Simulation summary

We ran r2SCAN on r2SCAN+rVV10 geometries on a surface O atom (bonded to Si, and to Mo of the adsorbate; 0.4 Å below the adsorbate-free surface's top heavy atom) beside the adsorbed product of the step O-H* + O-Mo(NtBu)2(NMe2)* → (O)2Mo(NtBu)2* + HNMe2 (earlier: Mo(NtBu)2(NMe2)2 binds at O-H and loses NMe2 as HNMe2) on amorphous SiO2 with 4.1 OH per nm² (coverage 0.69 per nm²) (remark: one small patch, and a learned potential made the glass; the surface is metastable, as it has a lower form; the product may have lower forms) and found that its O Bader charge (ground state) is -1.41 e and its final-state Bader charge of O, including the core-hole charge is -0.82 e.

When wurtzite Al0.83Sc0.17N with Gd on 8.33% of the cation sites (stress-free, one quasi-random Al36Sc8Gd4N48 cell) is calculated with hybrid DFT (HSE06) (remark: not checked against measurements), the unit-cell parameter a is 3.250 Å and the c-axis lattice parameter is 5.047 Å.

When polar orthorhombic (Pca21) ZrO₂ with Ge on 6.25% of the cation sites (clamped to the polar phase's (111) plane at +2% biaxial strain, in its own lowest orientation, one quasi-random Zr30Ge2O64 cell) is calculated with r2SCAN+rVV10 (remark: not checked against measurements; the best-oriented polar phase is strongly distorted), the minimum pseudocubic lattice parameter is 5.074 Å, the bpc (apc ≤ bpc ≤ cpc) is 5.088 Å and the longest pseudocubic lattice constant is 5.346 Å.

When Al in place of Hf at the 180° domain wall on (100) in polar orthorhombic (Pca21) HfO2 (with the tetragonal pattern reversed and the polar layers in register, charge -1, defect at (0, 0, 0) of the non-polar parent's cell, one defect per 51 Å² of wall, wall moving with oxygen crossing the cation plane) is calculated with r2SCAN+rVV10 (remark: not checked against measurements), the energy barrier for moving the defect-free domain wall over the same wall area is 0.097 eV.